Pd5Ge (palladium germanide) (C2/m, monoclinic); r2SCAN (remark: without LO-TO splitting); ω_max(Γ) 239 cm^-1
antifluorite dimagnesium carbide, +3% isotropic strain within the (001) plane; BLYP (remark: without LO-TO splitting); ω_max(Γ) 361 cm^-1
Ti2ZnGe3 (titanium zinc germanide) (Amm2, orthorhombic), +2% biaxial strain in (100), no Poisson relaxation; r2SCAN (remark: without LO-TO splitting); ω_max(Γ) 292 cm^-1
intermetallic TaMo5Ir2 (P-4m2, tetragonal); PBEsol (remark: without LO-TO splitting); ω_max(Γ) 302 cm^-1
MgAuZn2Se4 (I-42m), +1.2% biaxial strain in the (001) plane; HSE06 (remark: without LO-TO splitting); ω_max(Γ) 270 cm^-1
MgSe (magnesium selenide) (Pmmn, orthorhombic); r2SCAN (remark: without LO-TO splitting); ω_max(Γ) 340 cm^-1
Al4As3Bi (P-43m); PBEsol (remark: without LO-TO splitting); ω_max(Γ) 374 cm^-1
MgNb2O5 (magnesium niobium oxide) (Cmcm, orthorhombic); PET-OMat-S (machine-learned potential) (remark: without LO-TO splitting); ω_max(Γ) 916 cm^-1
Zn3BeS2Se2 (Cmm2, orthorhombic), +1% isotropic strain within the (001) plane; PBEsol (remark: without LO-TO splitting); ω_max(Γ) 477 cm^-1
ilmenite-type calcium metaplumbate; PBEsol (remark: without LO-TO splitting); ω_max(Γ) 536 cm^-1
Cu2YBiO6 (R3); PBEsol (remark: without LO-TO splitting); ω_max(Γ) 559 cm^-1
intermetallic Nb3Zn (Pm-3m, cubic); PET-OMat-S (machine-learned potential) (remark: without LO-TO splitting); ω_max(Γ) 232 cm^-1
Sr4HfPbO8 (strontium hafnium lead oxide) (P2/m, monoclinic), sheared by +2.25% between the [001] and [010] axes; r2SCAN (remark: without LO-TO splitting); ω_max(Γ) 630 cm^-1
L12 Rh3Nb, +3% biaxial strain in (110), no Poisson relaxation; HSE12 (remark: without LO-TO splitting); ω_max(Γ) 231 cm^-1
intermetallic Ni5Ag3 (Cmmm, orthorhombic), fixed Pd5Ag3 cell; PET-OMat-S (machine-learned potential) (remark: without LO-TO splitting); ω_max(Γ) 155 cm^-1
Cs2SrPb2Se4 (cesium strontium lead selenide) (C2/m, monoclinic), -1.5% biaxial strain in (001), no Poisson relaxation; r2SCAN (remark: without LO-TO splitting); ω_max(Γ) 180 cm^-1
GaSnSe3 (P-31m), +0.75% biaxial strain in the (0001) plane; r²SCAN+D3(BJ) (remark: without LO-TO splitting); ω_max(Γ) 236 cm^-1
rock-salt titanium carbide, -1% [111] uniaxial strain; GFN1-xTB (tight binding) (remark: without LO-TO splitting); ω_max(Γ) 387 cm^-1
intermetallic VRuPtAu (Pmmm, orthorhombic), +3% isotropic strain within the (100) plane; r2SCAN (remark: doubtful; without LO-TO splitting); ω_max(Γ) 199 cm^-1
InAl2As2Bi (P3m1); PBEsol+D3 (remark: without LO-TO splitting); ω_max(Γ) 361 cm^-1
PbMgAsP (I212121, orthorhombic); PBEsol (remark: without LO-TO splitting); ω_max(Γ) 336 cm^-1
CaTiV2O8 (I-4m2), on the lattice of CaZrV2O8; r2SCAN (remark: without LO-TO splitting); ω_max(Γ) 890 cm^-1
Al3NAs2 (I-4m2, tetragonal), +3% isotropic strain within the (001) plane; r2SCAN (remark: without LO-TO splitting); ω_max(Γ) 486 cm^-1
LaSc2In2N5 (lanthanum scandium indium nitride) (Imm2, orthorhombic); PET-OMat-S (machine-learned potential) (remark: without LO-TO splitting); ω_max(Γ) 560 cm^-1
ZrTe (P-6m2); r2SCAN (remark: without LO-TO splitting); ω_max(Γ) 203 cm^-1
CaLaAuGa (F-43m); r2SCAN (remark: without LO-TO splitting); ω_max(Γ) 170 cm^-1
intermetallic Ta5Hg (P4/mmm, tetragonal), fixed Zr5Hg cell; r2SCAN (remark: without LO-TO splitting); ω_max(Γ) 173 cm^-1
Ga3InP3As (Amm2, orthorhombic), -1% [001] uniaxial strain; MACE-MPA-0+D3(BJ) (machine-learned potential) (remark: without LO-TO splitting); ω_max(Γ) 362 cm^-1
ZrZnAl2 (P4/mmm), at 1.5 GPa; SevenNet-0 (machine-learned potential) (remark: without LO-TO splitting); ω_max(Γ) 277 cm^-1
SnGeSi (C2/m, monoclinic), -0.8% isotropic strain within the (100) plane; GFN1-xTB (tight binding) (remark: without LO-TO splitting); ω_max(Γ) 459 cm^-1
Mg4Si3GeN8 (P1, triclinic), +1.2% [010] uniaxial strain; r2SCAN (remark: without LO-TO splitting); ω_max(Γ) 936 cm^-1
YbPd2Si2 (ytterbium palladium silicide) (I4/mmm, tetragonal), fixed YbNi2Si2 cell; r2SCAN (remark: without LO-TO splitting); ω_max(Γ) 586 cm^-1